Computed values

Crystal; Space group; System; Method; Remark; Result
ZnTe (F-43m) with P on 3.12% of the Te sites (5.6×10²⁰ cm⁻³); -; periodic array of neutral dopants, at the undoped r2SCAN+rVV10 lattice, no spin-orbit coupling; r²SCAN; the same calculation in HSE06 missed its lab check; "shift of the absorption edge to higher energy 0.251 eV; hole conductivity effective mass 0.533 m_0; ħω_p 1.20 eV"
the reaction H2O* → OH* + H* on Mo(321) precovered with 1.2 PhEt per nm²; -; 1.67 nm² cell, PhEt: ethylbenzene; optB88-vdW//rev-vdW-DF2; the same calculation in rev-vdW-DF2 missed its lab check on clean surfaces' barriers; "activation barrier relative to the adsorbed reactant 0.44 eV; transition-state energy relative to the separately adsorbed products 2.21 eV"
CH₃CH₂I* → CH₃CHI* + H* on Ir(111) precovered with 7.8 CO/nm²; -; surface cell area 1.03 nm²; harmonic transition-state theory on RPBE//rev-vdW-DF2; "the barrier may be too high, as the path starts above the reactants' lowest state; the layer rearranges into a higher form than its reference, and a lower one may exist"; log10(s_r) at 300 °C, with s_r the reactive sticking coefficient without blocking by the layer -27.8
hydroxylated monoclinic HfO2(-111), with 2.3 terminal OH and 2.3 bridging OH per nm²; -; reaction O-H* + AsCl3 → O-AsCl2* + HCl (first ligand exchange), 1.31 nm² cell; RPBE//r²SCAN+rVV10; "r2SCAN+rVV10 missed its lab check on barriers; the reference surface relaxed to a lower form; the surface rearranged as it relaxed"; "activation energy E_a measured from the adsorbed state 0.47 eV; ΔE‡ relative to separated reactants 0.33 eV; reverse activation energy relative to the adsorbed products 0.27 eV; largest energy rise from any state to any later state along the reaction coordinate, including product desorption 0.47 eV"
elementary step SiH₃N(CH₃)₂* → SiH₂N(CH₃)₂* + H* on the Si termination of Mo₃Si(110) at 17.7 nm⁻² Mo precoverage; -; surface cell area 1.35 nm²; harmonic transition-state theory on r²SCAN+rVV10//rev-vdW-DF2; "the same calculation in rev-vdW-DF2 missed its lab check on clean surfaces' barriers; the saddle is mainly another motion than the bond's breaking; may be too fast, as any rise to the separated fragments isn't counted"; base-10 logarithm of the reactive sticking coefficient at 300 °C 0.0
ZrC; Fm-3m; K migration by the vacancy mechanism, on Zr's site, paired with a vacancy of Zr; RPBE on r²SCAN geometries; "not checked against measurements; a lower path may be missing; activation energies built on it missed their lab check"; "barrier to long-range 3D migration 4.49 eV; peak energy of the highest impurity–vacancy exchange step, measured from the most strongly bound impurity–vacancy pair 4.49 eV"
AlN; -; C(N)-B(Al) complex, charge 0, spin 1/2, about C1 symmetry, nucleus: C with 1 B at 1.65 Å and 3 Al at 2.00 to 2.10 Å, part of the defect and with the most spin; PBEsol on HSE06 geometries; -; "A_iso(¹³C) 34.1 MHz; dipolar ¹³C hyperfine coupling constant T (A∥ = a_iso + 2T) 49.1 MHz; ∫(ρ↑ − ρ↓) dV over the atom's Voronoi cell 0.550 electrons"
ordered Hf₀.₅Zr₀.₅O₂; P2₁, #4; Gd(Hf), ordered phase of the alloy; r²SCAN with HSE06 band edges + a polaron self-interaction correction; "the carriers may be the host's own; a charge may not be stable; the host's gap may be too narrow; the carriers probably lie mostly on the host's atoms; this method missed its lab check; 4f levels left out"; "(+/0) thermodynamic transition level above the valence band edge 0.60 eV; (+/0) thermodynamic transition level below the conduction band edge 5.10 eV"
amorphous In-Ga-Zn oxide (In:Ga:Zn = 1:1:4); -; O atom (neighbours Zn at 1.93 Å (which has 4 O), Zn at 1.98 Å (5 O), Zn at 1.99 Å (4 O), Zn at 2.10 Å (5 O)), defect-free, quenched sample 5, 1 eV broadening, energy scale calibrated to ZnO's measured peak; LAK with a full core hole on r²SCAN geometries; "not checked against measurements; a learned potential made the glass"; "O K-edge XAS peak cross-section (1st of 2 peaks) 1.22 Mb; O K-edge absorption cross section at the 2nd of 2 peaks 0.80 Mb"
bare TiN(100); -; ordered monolayer of the alcohol C8H18O (R-OH → RO* + ½ H2, R = octyl); rev-vdW-DF2; "not checked against measurements; a small difference, which magnifies errors"; "differential reaction energy per molecule from 3.20 to 3.74 molecules/nm² (negative = favorable) -2.4 eV; differential reaction energy per molecule from 3.74 to 4.48 molecules/nm² (negative = favorable) -1.7 eV"
amorphous InGaO_x (In/Ga = 3/1); -; "In atom (bonded to 6 O; to 5 O without the defect; 3.68 Å from the defect) at interstitial H (charge -1; as H on metal; nearest metals In at 1.9 Å, In at 1.9 Å, In at 2.4 Å, In at 3.1 Å and In at 3.2 Å)"; r²SCAN; "such values missed their lab check, which had only other elements; a learned potential made the glass; usually not the lowest form at this charge"; "quadrupole coupling constant C_Q of ¹¹⁵In 131 MHz; asymmetry parameter η of the electric field gradient tensor 0.63"
Si dangling bond (backed by three O) with added H near the interface of SiO2 on Si(001) under 1.5% biaxial compression; -; 3.3 Å from interface 2 on the amorphous SiO₂ side; HISS; "one site in one model; a lower structure may be missing; the same calculation in HSE06 missed its lab check"; "energy released on binding a free H atom, with the defect in charge state 0 both before and after 4.32 eV; E_bind (isolated H atom reference, E_F = E_VBM(Si), > 0 if bound) 4.13 eV; E_bind (isolated H atom reference, E_F = E_V + E_g/2 of Si, > 0 if bound) 4.32 eV; H detachment energy to a free atom (electron chemical potential at the Si conduction band bottom, positive if bound) 4.32 eV"
ZrO₂ (polar orthorhombic, No. 29) doped with Al and Ta on 6.25% and 6.25% of the cation sites respectively; -; (001)-oriented film at 0% epitaxial strain, biaxial, one Zr₂₈Al₂Ta₂O₆₄ special quasirandom structure, uniform switching in which polar layers become spacers and vice versa; HSE06 on r²SCAN+rVV10 geometries; -; calculated energy gap (at the transition state) 5.29 eV
α-cristobalite SiO2(101) with 2.4 OSiMe3 and 2.4 OH per nm²; -; "N atom (in a molecule with no bond to the surface; bonded to 2 C and Mo; one of 2 alike) of intact adsorbed Mo(NtBu)2(NMe2)2, coverage 0.61 per nm²"; PBEsol ΔSCF on r²SCAN+rVV10 geometries; "not checked against measurements; one of several forms of this termination"; ΔBE(N 1s) relative to N bonded to 2 C and Mo in vapor-phase Mo(NtBu)2(NMe2)2 -0.84 eV
thermal ALD of HfSi on Si-terminated HfSi(210) (axes b < c < a) from Hf(CH3O)(MeCp)2(CH3), then SiCl4, then H2; -; doses: 10 Pa for 2 s then 100 Pa for 10 s then 100 Pa for 10 s, with 5 s purges; a mean-field microkinetic model on rev-vdW-DF2 (worse than guessing on published processes); "this model missed its lab check; the model has no sink for the precursor's carbon, so any that stays limits growth; some by-products' volatility is assumed; no growth of HfSi, with solid HfO2 favoured; that may be false, as this functional puts deposition too far uphill; not yet steady"; "net growth per cycle (GPC) of Hf at 400 °C 0.00 atoms/nm²; net growth per cycle (GPC) of Si at 400 °C 0.046 atoms/nm²"
WOCl4 adsorbed on Si-terminated tetragonal WSi2(112) precovered with 5.6 I per nm²; -; 1.24 nm² cell; rev-vdW-DF2; "the surface itself rearranges; the layer rearranges into a higher form than its reference, and a lower one may exist; the layer has a lower arrangement that the search missed; may include a further rebuilding of the surface"; "net Bader charge of the adsorbate -0.95 e; change in surface work function after adsorption 0.25 eV; maximum harmonic vibrational wavenumber of the adsorbate 777 cm-1"
elementary step SiH₂Cl₂* → SiH₂Cl* + Cl* on the Si termination of TaSi₂(101̄2) at 17.7 nm⁻² Ta precoverage; -; surface cell area 1.53 nm²; RPBE//rev-vdW-DF2; "the layer has a lower arrangement that the search missed; the surface itself rearranges; further bonds break past the saddle"; transition-state energy relative to the gas-phase reactant -2.76 eV
the reaction SiH2I2* → SiH2I* + I* on Co/Si-terminated CoSi(100) precovered with 1.9 (Cp) per nm²; -; 1.56 nm² cell; harmonic transition-state theory on r²SCAN+rVV10//rev-vdW-DF2; "the same calculation in rev-vdW-DF2 missed its lab check on clean surfaces' barriers; the barrier may be too high, as the path starts above the reactants' lowest state; the slab's lower magnetic state isn't used"; "base-10 logarithm of the per-site reverse rate constant in s⁻¹ at 300 °C and unit coverages 1.1; log10(s_r) at 300 °C, with s_r the reactive sticking coefficient without blocking by the layer 0.0"
clean tungsten (110) surface; -; "reaction SiH2Cl* → SiH2* + Cl* (further dissociation; following SiH2Cl2 → SiH2Cl* + Cl*; the grafted Si is bonded to three W of the surface), 1.13 nm² surface cell"; r²SCAN+rVV10; not checked against measurements; net energy change on reaction, ΔE -0.88 eV
monoclinic ZrO2; P21/c; Mg on Zr's site next to N on O's site, charge +3, on the O site with 3 Zr at 2.05 to 2.16 Å; r²SCAN; such values missed their lab check, which had only other elements; "Zr 3d initial-state CLS (binding-energy scale, perfect-crystal reference) of one atom at a distance of 2.9 Å from the defect centre 0.90 eV; Zr 3d initial-state CLS (binding-energy scale, perfect-crystal reference) of one atom at a distance of 3.4 Å from the defect centre 0.50 eV; Zr 3d initial-state CLS (binding-energy scale, perfect-crystal reference) of one atom at a distance of 3.8 Å from the defect centre 0.76 eV"
monoclinic HfO₂(001) film on an amorphous SiO₂ substrate; -; "O vacancy (charge 0; 0.6 Å into the amorphous SiO2 from the interface; nearest its centre are Si at 1.3 Å, Hf at 2.1 Å and O at 2.4 Å) in a stack"; PBEsol on HSE06 geometries; "atoms' shifts narrowly missed their lab check; one small model of the interface"; "defect-induced initial-state Si 2p core-level shift for one atom 3.3 Å from the defect center 0.05 eV; defect-induced initial-state Hf 4f core-level shift for one atom 3.4 Å from the defect center -0.07 eV; defect-induced initial-state Si 2p core-level shift for one atom 3.4 Å from the defect center 0.05 eV; defect-induced initial-state O 1s core-level shift for one atom 3.5 Å from the defect center -0.06 eV"
amorphous Ga₂O₃ (a-Ga₂O₃); -; "O atom (of a hydroxyl; neighbours Ga at 1.83 Å (which has 4 O), Ga at 1.94 Å (4 O); H at 1.006 Å; 1.01 Å from the defect) at interstitial H (charge +1; as a hydroxyl; nearest metals Ga at 2.3 Å, Ga at 2.4 Å, Ga at 2.4 Å, Ga at 2.5 Å and Ga at 2.9 Å)"; LAK on r²SCAN geometries; "such values missed their lab check; a learned potential made the glass"; "¹⁷O quadrupolar coupling constant C_Q 6.26 MHz; asymmetry parameter η of the electric field gradient tensor 0.33"
pristine (110) facet of Ta; -; ordered monolayer of the alkyne C14H26 (R-C≡CH → RCC* + ½ H2, R = dodecyl), 3.72 molecules per square nanometre, with 2 in the computational cell; rev-vdW-DF2; this kind of calculation missed its lab check; film thickness from the topmost atom of the uncoated substrate to the topmost atom of the monolayer, ignoring hydrogen 12.0 Å
Nb(110) surface carrying 26.1 adsorbed hydrogen atoms per nm², with no termination before adsorption; -; 0.92 nm² surface cell; r²SCAN+rVV10; from a provisional projection; "mean ICOHP in the starting surface of the niobium–niobium back bonds that remain intact, surface Nb subsequently bonded to 1 added H -1.87 eV; average back-bond ICOHP to Nb after surface modification (unbroken bonds, surface Nb with 1 added H) -1.75 eV"